Computed values

With r2SCAN+rVV10, we obtain for the amorphous phase of La2Hf2O7 (over 5 supercells of 110 atoms each) (remark: a learned potential made the glass) a computed median separation of the highest occupied and lowest unoccupied states at Γ, including tail states of 4.24 eV.